First-principles data

At the r²SCAN level, the Σ75 52.2° asymmetric (3 -4 0)/(2 -11 10) GB in fcc Rh with segregated C (lowest arrangement found, 3.69 solute atoms per nm²) (remark: not checked against measurements) shows a segregation energy from its most stable site in bulk Rh (negative if bound) (mean per solute atom) of -0.74 eV.
According to r²SCAN, GaN, layered hexagonal, buckling suppressed by constraint, cation-site dopants Ca (16.7%) and Ta (8.33%) (zero pressure, one Ga36Ca8Ta4N48 SQS) (remark: not checked against measurements) has an energy relative to the wurtzite phase of 331.9 meV per formula unit.
According to r2SCAN on r2SCAN+rVV10 geometries, an isolated slab with 5 metal-atom layers built from bulk P21/c ZrO2 in the (-111) orientation (adsorbate density 2 H2O/44 Å² on each face) (remark: not checked against measurements) has an energy relative to the bulk monoclinic (P21/c) phase and free H2O at 0 K of 56.6 meV per cation.
According to PBEsol at r2SCAN's lattice, the Sc-H pair (Sc_{Hf}–H_{i}) in hafnium zirconium oxide (HfZrO4) (#7) (polar orthorhombic phase, Hf and Zr in alternate (001) planes, charge -2, C1 symmetry, local vibrational mode: the 3rd highest of 3) has a harmonic wavenumber of 1024 cm-1.
At the scalar-relativistic MP2 level, a free pair of neutral arsenic and cadmium atoms (lowest potential curve found, separated-atom asymptote set to zero) (remark: not checked against measurements) shows an interaction energy (2.4 Å apart) of 0.376 eV and an interaction energy (2.6 Å apart) of 0.152 eV.
According to PBEsol ΔSCF on HSE06 geometries, a Ga atom (bonded to 6 O at 1.87 to 2.12 Å; 2.5 Å into the β-Ga2O3 from the interface) in a stack of β-Ga2O3(-201) capped with amorphous SiO2 (remark: atoms' shifts narrowly missed their lab check; one small model of the interface) has a core-level Ga 2p binding-energy shift (relative to the mean line inside the β-Ga2O3) of -0.15 eV, an initial-state part of the Ga 2p shift (relative to the mean line inside the β-Ga2O3) of -0.25 eV and a final-state (screening) part of the Ga 2p shift (relative to the mean line inside the β-Ga2O3) of 0.10 eV.
At the HSE06 on r2SCAN geometries level, an O atom (bonded to 1 In, 1 Ga and 2 Zn; 3.05 Å from the defect) at an O vacancy (charge 0; the missing O was bonded to 1 In, 1 Ga and 1 Zn; nearest metals Ga at 1.6 Å, Zn at 1.6 Å, In at 2.0 Å, In at 3.5 Å and Ga at 3.6 Å) in amorphous In-Ga-Zn oxide (In:Ga:Zn = 2:1:2) (remark: such values missed their lab check; a learned potential made the glass) shows a quadrupole coupling C_Q of ¹⁷O of 2.86 MHz.
At the r2SCAN with semicore states level, an O atom (bonded to 3 In at 2.07 to 2.25 Å) in amorphous In-Ga-Zn-O (In:Ga:Zn = 3:1:1) (defect-free, melt-quenched sample 4) (remark: such values missed their lab check; a learned potential made the glass) shows a quadrupole coupling C_Q of ¹⁷O of 4.86 MHz.
At the r2SCAN+rVV10//rev-vdW-DF2 level, the reaction NiCl2* + SiH3* → NiCl* + SiH3Cl* on Ni-terminated δ-Ni2Si(100) (axes b < a < c) (remark: the same calculation in rev-vdW-DF2 missed its lab check; further bonds break past the saddle) shows an activation barrier from the separately adsorbed reactants of 1.25 eV.
According to transition-state theory on r2SCAN+rVV10, the reaction Si-CH3 + HF → Si-F + CH4 of one molecule with one Si-CH3 bond in organosilicate glass (SiCOH) with two methyl groups to three Si (modelled as Si27C18O45H54) (at one 1.84 Å bond picked as typical, with the attacked Si bonded to 3 O and 1 C, and the leaving C to 3 H and 1 Si at angles of 110°, 111° and 111° to the bond) (remark: not checked against measurements; the glass is a bond-switching model; no tunnelling or back reaction) has a log10 of the prefactor in s⁻¹ (including the zero-point term, 25 °C) of 13.6, a log10 of the rate constant in s⁻¹ (once the molecule is beside the bond, 400 °C) of -1.3, a log10 of the rate per bond in s⁻¹ (in equilibrium with the gas at 1 bar, 400 °C) of -4.9, a log10 of the prefactor in s⁻¹ (including the zero-point term, 400 °C) of 12.7, a log10 of the rate constant in s⁻¹ (once the molecule is beside the bond, 900 °C) of 4.4 and a log10 of the rate per bond in s⁻¹ (in equilibrium with the gas at 1 bar, 900 °C) of -0.4.
According to HISS, oxygen interstitial defect in amorphous In-Ga-Zn oxide of metal composition In:Ga:Zn = 1:1:2 (remark: a learned potential made the glass; not checked against measurements, and a related check on crystals missed) has a standard deviation over sites of the transition level (0/-2) of 0.28 eV and a standard deviation over sites of the transition level above valence band (0/-2) of 0.32 eV.
According to BEEF-vdW on rescaled rev-vdW-DF2 geometries, a single F-for-Si substitution 0.5 Å deep in the Si/Ti-terminated C54-TiSi2(131) slab (lattice parameters a < b < c) (remark: the same calculation in rev-vdW-DF2 missed its lab check on pure metals; metastable, as the impurity lies over 1 eV lower away from the site) has a substitution energy (F taken from gaseous HF minus ½ H2, Si returned to solid Si) of 0.65 eV and a segregation energy (from the like site 4.6 Å deep, negative if this site is favored) of -1.42 eV.
At the B2GP-PLYP-D3(BJ)//ωB97X-D3(BJ) level, the gas-phase ion-pair formation e⁻ + BMe2(NH3) → BMe(NH3)⁺ + CH3⁻ + e⁻ (remark: not checked against measurements) shows a thermochemical threshold energy at 0 K of 9.41 eV.
According to PBEsol, polar orthorhombic (space group No. 29, Pca2_1) HfO2 containing V on 12.5% of cation sites and compensating cation-site vacancies on 3.12% of cation sites (0 GPa, Hf27V4O64 quasirandom supercell, single configuration, single domain, 1-axis on the long axis, 3-axis on the polarization vector as defined from cubic fluorite) (remark: not checked against measurements) has a piezoelectric constant d33 of -2.9 pm/V, a piezoelectric constant d31 of -6.8 pm/V, a piezoelectric constant d32 of -1.0 pm/V, a piezoelectric constant d15 of -7.3 pm/V, a piezoelectric constant d24 of 11.2 pm/V and a piezoelectric constant d33,f of a clamped film (along c) of -4.81 pm/V.
According to ωB97M-V//ωB97X-D3(BJ), gaseous TiEtCl⁻ (quartet, rearranged, anion of: chloro(ethyl)titanium) (remark: the doublet is spin-contaminated, so the true gap may differ much; a ground state's spin is unsure) has an electronic energy of the doublet relative to the quartet of 0.05 eV.
At the HSE06-D3(BJ)//r2SCAN+rVV10 level, the etch step (*Si)2(*SiH)Ge(OH) + H2O(g) → (*Si)2Ge(OH)2 + *SiH2 (H2O breaking the Ge-Si dimer bond) on Si0.5Ge0.5(100)-(2×1), with one H on each dimer atom (at the Ge that starts bonded to O at 1.81, Si at 2.40, Si at 2.42 and Si at 2.46 Å, whose 2.46 Å bond breaks, 1.22 nm² cell) (remark: r2SCAN+rVV10 missed its lab check on barriers; one random arrangement of the alloy) shows an activation barrier (from the adsorbed state) of 1.50 eV, a transition-state energy (relative to the separated reactants) of 1.02 eV and a reverse barrier of 1.25 eV.
According to optB88-vdW//rev-vdW-DF2, SiCl2I(a) → SiClI(a) + Cl(a) on the Si-terminated (10-12) face of TaSi2 (remark: the same calculation in rev-vdW-DF2 missed its lab check) has an activation barrier from the adsorbed reactant of 0.26 eV.
According to rev-vdW-DF2//r2SCAN+rVV10, a full inhibitor layer of butylphosphonic acid (bound by BuPO3H2 + OH* → PC4H10O3* + H2O) on Cu2O(100) with 5.6×10¹⁴ cm⁻² bridging OH (copper native oxide model) (1.43 nm² surface unit cell, packing density 5.6 molecules/nm²) (remark: r2SCAN+rVV10 missed its lab check on layers' densities and losses) has a mean reaction energy per molecule of -0.94 eV and a reaction energy of putting back the most weakly held molecule of -0.94 eV.
At the HSE06 level, the vacancy-vacancy pair (V_{O}–V_{O}) in indium gallium zinc oxide (InGaZnO4) (#10) (ordered cation arrangement, most stable geometry at each charge q) (remark: not checked against measurements) shows a relaxation volume (charge +2, Fermi level at the valence band top) of 7.3 Å³, a relaxation volume (charge +2, Fermi level at the conduction band bottom) of 14.7 Å³, a slope of the formation energy with tensile biaxial strain in the (001) plane (charge +2, Fermi level at the valence band top) of 199 meV/% and a slope of the formation energy with tensile strain under uniaxial stress along [100] (charge +2, Fermi level at the valence band top) of -38 meV/%.
At the r2SCAN + SOC + Boltzmann transport with a constant mean free path level, calcium gold silicide (CaAu2Si2) (#139) (crystal structure from r2SCAN) (remark: the same calculation in r2SCAN missed its lab check) shows an apparent carrier density from the size of the mean Hall coefficient at 295 K of 14.4 ×10²² cm⁻³ and a Hall mobility at 295 K per nm of mean free path of 0.284 cm²/(V s).
At the r²SCAN level, a W interstitial in tetragonal PbTiO3 (#99) (remark: the spin is unsure; a lower state may be missing; the guest may have taken a host atom's site) shows a unpaired electrons (charge +6) of 0.0, a unpaired electrons (charge +5) of 1 and a unpaired electrons (charge +3) of 1.
According to r²SCAN, an interstitial carbon impurity at a Σ5 [001](310) symmetric tilt boundary in RuAl (CsCl structure) (solute coverage 1.18 atoms/nm²) (remark: not checked against measurements) has a segregation energy from the same sort of site in bulk RuAl (negative if bound) (most stable site) of -0.82 eV.
According to B3LYP-D4/C-PCM, the first intermediate in the aqueous cleavage of the Si-O bond of Si(OH)2F-OSi(OH)3 (a cluster model of SiO2) by NH3 (3 further explicit waters, etchant at 1 mol/L, associative path; at this point: adduct) has a Si-O distance (bond to the leaving group) of 1.654 Å, a Si-N distance (new bond) of 1.951 Å and an angle between the new bond and the bond to the leaving group of 88 degrees.
According to ωB97X-D3(BJ), the product complex of the gas-phase abstraction TiCl4 + SiH3 → TiCl3 + SiH3Cl (doublet) has an entropy at 298 K and 1 bar relative to the separated reactants of -118.2 J/(mol K), a total Hirshfeld charge on the first reactant's atoms of -0.23 e and a net spin population on the first reactant's atoms of 0.99.